Computed values

With rVV10, we obtain for InBN2 (Amm2) a density of 4.701 g cm⁻³, an average distance from each atom to its closest neighbor of 1.659 Å, a lattice parameter a of 6.496 Å, a unit cell dimension b of 2.801 Å, a lattice constant c of 17.89 Å and a mean In-site bond distance (CN = 3) of 2.154 Å.